At the r2SCAN meta-GGA level, the (101) face of Ruddlesden-Popper Sr3Fe2O6 (3.7 Å thick film) (remark: not the ground state) shows an ionization energy of 4.43 eV.